{"compound": "ordered NbMoSe0.5Te3.5", "space_group": "P3m1, #156", "method": "SG4", "remark": "doubtful: it includes the strain energy of another functional's geometry", "formation energy per atom [eV per atom]": -0.4}
{"compound": "InAuZr", "space_group": "P-43m, #215", "method": "PET-OMAD-S (machine-learned potential)", "formation energy per atom [eV per atom]": -0.3}
{"compound": "PtCoZr2Si2", "space_group": "C2/m, #12", "method": "PBEsol", "formation energy per atom [eV per atom]": -1.0}
{"compound": "GeSi3C3", "space_group": "R3m, #160", "method": "PBEsol", "formation energy per atom [eV per atom]": 0.5}
{"compound": "Sn8AuCu", "space_group": "C222, #21", "method": "r2SCAN", "formation energy per atom [eV per atom]": 0.1}
{"compound": "VBiSe4", "space_group": "C2/m, #12", "method": "PET-OMat-S (machine-learned potential)", "remark": "doubtful: it includes the strain energy of another functional's geometry", "formation energy per atom [eV per atom]": -0.4}
{"compound": "PbIr3B", "space_group": "R-3m, #166", "method": "MACE-MPA-0 (machine-learned potential)", "formation energy per atom [eV per atom]": 0.0}
{"compound": "ZnCd2Mg3Te6", "space_group": "P3m1, #156", "method": "PBEsol", "formation energy per atom [eV per atom]": -0.6}